α-quartz SiO2(10-10) at 7.6 vicinal silanol groups/nm², etch step (*O)3SiF + HF(g) → (*O)2SiF2 + *OH (HF breaking the Si-O back bond, with a neighbouring group of the surface as the proton's relay), A_cell = 1.31 nm² by HSE06-D3(BJ)//r2SCAN+rVV10 with a ωB97M-V cluster correction (remark: r2SCAN+rVV10 missed its lab check on barriers) → activation barrier (from the adsorbed state) 1.83 eV, transition-state energy (relative to the separated reactants) 1.18 eV, reverse barrier 1.50 eV
Ge(100)-(2×1):H, one H per surface dimer atom, reaction Ge-H* + InMe3 → Ge-Me* + InHMe2 (ligand's swap with surface hydrogen), in-plane supercell area 1.28 nm² by rev-vdW-DF2//r2SCAN+rVV10 (remark: not checked against measurements) → activation barrier (from the adsorbed state) 1.12 eV, transition-state energy (relative to the separated reactants) 0.64 eV, reverse barrier (from the adsorbed products) 1.09 eV, overall barrier (largest rise from any state to a later one, desorption included) 1.12 eV